Calculated properties

DD-PBE0 on HSE06 geometries predicts that the Y-Ta pair (YZr–TaHf) in ordered Hf0.5Zr0.5O2 (Pc) (polar orthorhombic phase, Hf and Zr in alternate (001) planes, charge -1, spin 1/2, about C1 symmetry, nucleus: Zr with 7 O at 2.05 to 2.25 Å, 3.46 Å from the atom with the most spin) (remark: not checked against measurements; the sign means little, as η is near 1) has a ⁹¹Zr nuclear quadrupole coupling constant (NQCC) of -14.6 MHz.
HSE06 predicts that the Y-Ti pair (YZr–TiZr) in monoclinic zirconium(IV) oxide (charge 0, spin 1/2, about C1 symmetry, nucleus: Zr with 7 O at 2.01 to 2.35 Å, 2.19 Å from the atom with the most spin) (remark: a lower, rearranged state exists) has a ⁹¹Zr nuclear quadrupole coupling constant (NQCC) of -36.9 MHz, an EFG asymmetry parameter η of 0.27, a net unpaired spin inside the atomic Voronoi polyhedron of -0.015 electrons, a PAW-sphere s spin population of the atom of -0.002 electrons, a l = 1 component of the spin population in the atom's PAW sphere of -0.001 electrons and a d-projected spin magnetization within the atom's PAW sphere of -0.011 electrons.
r2SCAN on HSE06 geometries gives the Zr-C pair (ZrHf–CO) in monoclinic hafnium(IV) oxide (charge -1, spin 1/2, on the O site with 4 Hf at a mean 2.20 Å, about C1 symmetry, nucleus: Zr with 6 O at 2.06 to 2.30 Å and 1 C at 2.18 Å, part of the defect, 2.18 Å from the atom with the most spin) (remark: this charge is never the stable one) a ⁹¹Zr nuclear quadrupole coupling constant (NQCC) of -24.0 MHz and a net unpaired spin inside the atomic Voronoi polyhedron of 0.028 electrons.
DD-PBE0 on HSE06 geometries gives a F atom occupying an O lattice site (FO) in zirconium(IV) silicate (I41/amd) (charge 0, spin 1/2, about Cs symmetry, nucleus: Zr with 7 O at 2.06 to 2.28 Å and 1 F at 2.28 Å, 3.91 Å from the atom with the most spin) (remark: not checked against measurements; this charge is never the stable one) a ⁹¹Zr nuclear quadrupole coupling constant (NQCC) of -36.3 MHz.